formula	symmetry	theory	remark	result
BaScZn	P4/mmm	GGA-PBEsol	-	elastic stiffness coefficient c<sub>33</sub> 56.40 GPa; elastic stiffness coefficient c<sub>44</sub> 21.55 GPa; Drude ħω_p (rms average over x, y and z) 3.531 eV; Drude plasma frequency for light polarized in the basal plane 3.751 eV; c-axis Drude plasma frequency 3.045 eV; orientation-averaged ρλ product 14.14 10⁻¹⁶ Ω m²
AlMo	Fd-3m, No. 227	GGA-PBEsol	doubtful	avg. Fermi velocity v<sub>F</sub> 4.558 10⁵ m/s